{"compound": "barite (barium sulfate)", "method": "r2SCANh", "calculated direct gap Eg^dir [eV]": 8.04}
{"compound": "Hg3Se2Br2", "space_group": "C2/m, No. 12", "method": "rVV10", "heat of formation [eV/atom]": -0.30}